Calculated properties

* HfZr2GeO8 in R-3m: DFT-PBEsol (remark: doubtful) m_e* 2.04 m_0
* Si₅C₄Ge in I4̄, ε_biax = -0.5% in the (001) plane: rev-vdW-DF2 volume per atom 12.1 A^3/atom